We ran r²SCAN on In₆PtSr (P4/mmm, #123) and found that its Tc with μ* = 0.10 is 0.29 K and its Tc with μ* = 0.16 is 0.00 K.

We ran r²SCAN+rVV10 on AuRbTe (Pmma, #51) and found that its first moment of the normalized rubidium partial phonon density of states is 67 cm^-1, its first moment of the normalized gold partial phonon density of states is 75 cm^-1 and its first moment of the normalized tellurium partial phonon density of states is 100 cm^-1.

We ran r²SCAN+rVV10 on AgNbO₇Se₂ (Cmcm, #63) and found that its E_above_hull is 0.0 meV per atom, its E_coh is 4.64 eV/atom and its density is 5.18 g/cm³.

We ran r²SCAN+U on IrCoBiO₆ (P4₂nm, #102) and found that its first moment of the normalized bismuth partial phonon density of states is 138 cm^-1, its first moment of the normalized cobalt partial phonon density of states is 217 cm^-1, its first moment of the normalized iridium partial phonon density of states is 202 cm^-1 and its first moment of the normalized oxygen partial phonon density of states is 433 cm^-1.

We ran r²SCAN on Ta₂Ca₄O₉ (P3̄c1, #165) and found that its ε_inf is 3.63, its ionic permittivity is 8.91, its refractive index (RI) is 1.91, its birefringence is 0.032, its reflectivity below the band gap is 0.097 and its clamped-ion polarisability is 22.5 Å³ per formula unit.

When Hf 4f core electrons in Hf₅N₄ (R3̄m, #166) (reference: hafnium, in space group 194) is calculated with r²SCAN, the XPS binding energy referenced to EF is 14.77 eV, the core-level binding energy shift is 0.57 eV, the initial-state contribution to the binding energy shift is 0.43 eV and the final-state screening contribution to the chemical shift is 0.14 eV.

When GaBaTeO₆ (P3̄1c, #163) is calculated with r²SCAN, the formation enthalpy is -1.8 eV/atom.

We ran HSE06+SOC on electrons in Ba2SrSc2O6 (I4/mmm) and found that its Seebeck coefficient S at T = 600 K and doping concentration 1e+18 cm⁻³ is -620 uV/K, its Seebeck coefficient S at T = 600 K and doping concentration 1e+19 cm⁻³ is -422 uV/K, its Seebeck coefficient S at T = 600 K and doping concentration 1e+20 cm⁻³ is -224 uV/K and its Seebeck coefficient S at T = 600 K and doping concentration 1e+21 cm⁻³ is -51 uV/K.

We ran r²SCAN on SnP3O9 (P312) and found that its low-frequency dielectric constant is 7.

When FeBiBa₂S₅ (Pnma, #62) is calculated with r²SCAN+rVV10 (remark: without LO-TO splitting), the highest phonon wavenumber at q = 0 (without LO–TO splitting) is 390 cm^-1.

When electron carriers in Bi₂Ba₂O₅ (P2₁/c, #14) is calculated with r²SCAN+SOC, the Seebeck coefficient S at room temperature and doping concentration 1e+18 cm⁻³ is -434 uV/K, the Seebeck coefficient S at room temperature and doping concentration 1e+19 cm⁻³ is -242 uV/K, the Seebeck coefficient S at room temperature and doping concentration 1e+20 cm⁻³ is -87 uV/K and the Seebeck coefficient S at room temperature and doping concentration 1e+21 cm⁻³ is -21 uV/K.

We ran r²SCAN on FeON (I4/mmm, #139) (evaluated at temperature T = 300 K) and found that its median MFP of heat-carrying phonons is 11 nm, its median velocity of the phonons responsible for heat conduction is 3.3 km/s and its median τph (heat carriers) is 2.9 ps.